First-principles data

amorphous Si59Al41 oxide
functional: r2SCAN+rVV10
remark: a learned potential made the glass
harmonic vibrational heat capacity per unit mass at 100 K: 0.261 kJ/(kg K)
harmonic vibrational heat capacity per unit mass at 150 K: 0.419 kJ/(kg K)
harmonic vibrational heat capacity per unit mass at 200 K: 0.552 kJ/(kg K)
harmonic vibrational heat capacity per unit mass at 250 K: 0.664 kJ/(kg K)
harmonic vibrational heat capacity per unit mass at 300 K: 0.756 kJ/(kg K)
harmonic vibrational heat capacity per unit mass at 400 K: 0.895 kJ/(kg K)

a-SiScTiON (25.6 at.% Si, 6.7 at.% Sc, 2.8 at.% Ti, 61 at.% O and 3.9 at.% N)
functional: DFT-HSE06
remark: a learned potential made the glass
computed E$_g$ (with band tails): 4.307 eV